1. tetragonal Ba₃Y₂O₆ (space group I4/mmm), (101) surface, film thickness 4.3 Å: r²SCAN E_vac − E_VBM 4.07 eV
2. orthorhombic Ag₂SiS₃ (space group Cmc2₁), substitutional gallium impurity at the silicon site (Ga_{Si}), substituted fraction x = 1/6: r²SCAN+rVV10 substitution energy E_sub 0.46 eV
3. Mn5Fe2Ni3 (space group Cmmm): GGA-PBEsol cell volume per atom 11.3 Å³/atom
4. trigonal Ta₂Nb₄C₃N₃ (space group P-3m1), substitutional sulfur impurity at the nitrogen site (S_{N}) (next to 6 Ta), substituted fraction x = 1/12: HSE average DOS within approximately ±0.4 eV of the Fermi level 0.252 states/eV per atom
5. Sc4Pt3Ag (space group R-3m), neutral Pt vacancy (14-fold site), 32-atom cell, from the pure elements: PET-OMat-S (machine-learned potential) energy of formation 2.70 eV
6. tetragonal Mg₂Rh₂Si (space group P4/mbm), neutral magnesium-on-silicon antisite (Mg_{Si}), 40-site supercell, all Δμ = 0 relative to the elemental phases: MS2 (remark: doubtful: it includes the strain energy of another functional's geometry) energy of formation 1.02 eV
7. tetragonal BaMnNiP₂ (space group I-4m2): GGA-PBEsol average DOS within approximately ±0.4 eV of the Fermi level 0.612 states/eV per atom
8. hexagonal SrNi₂Ge (space group P6₃/mmc), substitutional copper impurity at the nickel site (Cu_{Ni}), substituted fraction x = 1/16: r²SCAN+rVV10 substitution energy E_sub 0.21 eV
9. monoclinic HfNi₂Te₃ (space group C2/m), (001) surface, film thickness 21.3 Å: OFR2 calculated Eg 0.00 eV
10. tetragonal Rh₃Sn (space group I4/mmm), (100) surface, film thickness 5.9 Å: SCAN+rVV10 calculated Eg 0.00 eV
11. monoclinic Ca₂GaGeAs (space group P2₁/m), (010) surface, film thickness 4.1 Å: HSE (remark: doubtful: it includes the strain energy of another functional's geometry) surface energy per unit area 0.64 J/m^2
12. L12 TaRh3 (space group Pm-3m), (111) surface, 4.4 Å film: r²SCAN+D3(BJ) work function φ 4.89 eV
13. tetragonal Ga₂SnTe (space group I-42d), (110) surface, film thickness 13.1 Å: r²SCAN+SOC (remark: doubtful: it includes the strain energy of another functional's geometry) surface energy per unit area 0.50 J/m^2
14. orthorhombic TiTaNbCo₉ (space group Amm2), neutral cobalt vacancy defect (Vac_{Co}) (next to 8 Co, 2 Nb and 2 Ta), cell size N_atoms = 24: r²SCAN average DOS within approximately ±0.4 eV of the Fermi level 0.695 states/eV per atom, spin polarisation near the Fermi level -77.28 %, net spin magnetisation per cell 11.81 μB, largest on-site spin moment 1.424 μB
15. Li2PbMnCl6 (space group R-3): GGA-PBEsol formation energy per atom -1.41 eV/atom
16. tetragonal FrK₂CrO₄ (space group I-42m), (100) surface, film thickness 12.7 Å: r²SCAN CBM depth below vacuum 2.66 eV